DFT results

- La5TiAl2C2 (I4/mmm): HSE theoretical E_gap 0.00 eV
- KAgO2 (C2/c): DFT-LDA theoretical E_gap 1.11 eV
- PbZn3TeSe3 (Pm): HSE theoretical E_gap 1.68 eV
- Sc2PN (P4/mmm), at 4.5 GPa: optB88-vdW theoretical E_gap 0.00 eV
- BaCdO2 (Pnma): HSE theoretical E_gap 2.28 eV
- Ni3PdO4 (Fmmm): r²SCAN theoretical E_gap 0.00 eV
- ZnMoO4 (zinc molybdenum oxide) (P2/c): GGA-PBEsol theoretical E_gap 2.16 eV [experiment: band gap 3.22 eV (wolframite)]
- InGa3S2Se4 (Cm): HSE theoretical E_gap 2.45 eV
- Al3NP2 (Imm2): HSEsol theoretical E_gap 0.99 eV
- Cs2NaZnF6 (Fm-3m), at 4 GPa: vdW-DF-C09 (remark: doubtful: a missing or small moment may come from starting with too little spin, or none) theoretical E_gap 0.00 eV
- LaInO3 (lanthanum indium oxide) (P63/mmc), biaxially strained by +2.4% in the (0001) plane: M06 theoretical E_gap 3.92 eV
- Sr2InO3H (I4mm): DFT-LDA theoretical E_gap 2.50 eV
- InAlGa2P4 (Pmm2): r²SCAN+D4 theoretical E_gap 1.74 eV
- CdZnIn4O8 (R3m), (0001) in-plane biaxial strain of +1.6%, no out-of-plane cell relaxation: r²SCAN theoretical E_gap 0.87 eV
- L12 TiCo3 (Pm-3m): HSE (remark: doubtful) theoretical E_gap 0.00 eV
- Au2InGaTe4 (I-4), at 8 GPa: HSE theoretical E_gap 0.64 eV
- ScHfCu4 (P4/mmm): LDA+SOC theoretical E_gap 0.00 eV
- RaPdBr6 (R-3m): GGA-PBEsol (remark: doubtful: the gap is so narrow that the bands may be crossed or inverted) theoretical E_gap 0.02 eV
- HfZr4Se10 (P-3m1), +3% uniaxial strain parallel to [11-20]: HSE theoretical E_gap 0.97 eV
- TiMoGe (Pmm2): HSE theoretical E_gap 0.00 eV
- CrSbF6 (R-3), [1-100], [0001] shear strain component = +3%: GGA-PBEsol theoretical E_gap 1.50 eV
- Ba4S3O (C2/m), on the lattice of Ra4S3O: TASK theoretical E_gap 3.49 eV
- NiAs-type ScTe (P63/mmc): HSE theoretical E_gap 0.00 eV
- Al6P3AsSb2 (P3m1), cell parameters taken from Ga6P3AsSb2: r²SCAN theoretical E_gap 0.56 eV
- Sn4Te5 (I4/m): GGA-PBEsol theoretical E_gap 0.00 eV
- LaY3 (P-6m2): r²SCAN theoretical E_gap 0.00 eV
- SbTeBr (P21/m): DD-RSH-CAM theoretical E_gap 1.21 eV
- SnSiGe2 (Pmc21): HISS theoretical E_gap 0.66 eV
- Sc3AlN4 (Pm-3m), -2.25% uniaxial strain parallel to [001]: vdW-DF-C09 theoretical E_gap 0.20 eV
- O1-nickel(IV) oxide (P-3m1): PBEsol+DMFT theoretical E_gap 0.95 eV
- tungstenite (tungsten(IV) sulfide) (P63/mmc): DD-RSH-CAM theoretical E_gap 1.56 eV [experiment: band gap 1.35 eV (2H, single crystal, 300 K, indirect, optical absorption)]
- MgHgS2 (P3m1), +0.75% uniaxial strain parallel to [1-100]: AM05 theoretical E_gap 0.52 eV